DFT results

When the point defect Fe(In) in delafossite AgInO2 [R-3m, No. 166] (sublattice concentration 1/7) is calculated with r2SCAN (remark: doubtful: the run may have ended in a false, metastable or unconverged electronic or spin state), the lattice constant a is 3.231 Å, the lattice constant c is 18.90 Å, the mean distance from the doped site to its 6 nearest neighbours is 1.960 Å and the change in volume per atom is -3.841 %.
We ran r2SCAN+D3(BJ) on a neutral S vacancy (site 2 of 3) in Pt2S3 [R-3m] (30-atom cell) and found that its density of states within about 0.4 eV of the Fermi level is 0.294 states/eV per atom.
We ran r2SCAN+rVV10 on a (11-20)-oriented CoNiPt2 surface [R-3m, No. 166] (slab thickness = 12.0 Å) (remark: doubtful: it includes the strain energy of another functional's geometry) and found that its surface energy is 2.54 J/m2.
We ran HSE06 on a (11-20)-oriented Al5AsPSb3 surface [R3m, No. 160] (slab thickness = 4.2 Å) and found that its electron affinity is 3.51 eV.
When GaY3Zn2 [P4/mmm, No. 123] is calculated with r2SCAN, the volume is 22.7 Å³/atom.
We ran r2SCAN+rVV10+SOC on the (001) surface of PbF3 [Fm-3m] (13.5 Å film) and found that its electron affinity is 6.19 eV.
When a (110)-oriented MoP surface [I4_1md, No. 109] (slab thickness = 4.5 Å) is calculated with r2SCAN, the mean distance to the nearest neighbour is 2.405 Å, the distance between the film's outermost nuclei is 3.617 Å and the shortest distance between two atoms is 2.364 Å.
When the point defect Ag(Pt) in MnPt2Zr [I4/mmm, No. 139] (sublattice concentration 1/16) is calculated with MACE-MPA-0 (machine-learned potential), the substitution energy is 1.65 eV.
We ran PBEsol on a (010)-oriented RuTaTi4 surface [C2/m, No. 12] (slab thickness = 11.1 Å) and found that its surface energy is 2.23 J/m2.
When Sb substituting for Si in Nb5Si3 [P63/mcm] (1 in 12) is calculated with rMS-RPBEl (remark: doubtful: it includes the strain energy of another functional's geometry), the substitution energy is 1.23 eV.
We ran rMS-RPBEl on a (010)-oriented HfO8SiSn2 surface [Immm, No. 71] (slab thickness = 9.8 Å) and found that its ionization energy is 6.39 eV.
We ran mBEEF on the point defect Mn(Al) in NiAs-type AlP (sublattice concentration 1/18) and found that its density of states within about 0.4 eV of the Fermi level is 0.133 states/eV per atom, its spin polarisation near the Fermi level is 42.92 %, its net spin moment of the cell is 3.442 μB and its largest spin moment on one atom is 3.586 μB.
When the point defect Co(Zn) in stannite-type Cu2GeS4Zn (sublattice concentration 1/4) is calculated with LDA, the net spin moment of the cell is 3 μB and the largest spin moment on one atom is 2.068 μB.
When a (100)-oriented Pd3Sn surface [I4/mmm, No. 139] (slab thickness = 6.1 Å) is calculated with r2SCAN, the surface energy is 1.40 J/m2.
When OSn2Ti6 [Fm-3m, No. 225] is calculated with LDA, the theoretical band gap is 0.00 eV.
When NpIr2Si2 [P4/nmm] is calculated with r2SCAN (remark: not the ground state; doubtful: it includes the strain energy of another functional's geometry), the formation energy is -0.98 eV/atom.